DFT results

4H-SiC (space group P63mc), Si monovacancy next to a P atom occupying a Si lattice site, h and k Si sites, moment 3 μB for q = 0 and 2 μB for q = -1, metastable structure for q = -1
functional: HISS
remark: the spin is unsure
total mass-weighted distortion ΔQ (0/-1): 0.86 amu^½ Å
largest atomic displacement between the 0 and -1 charge states: 0.10 Å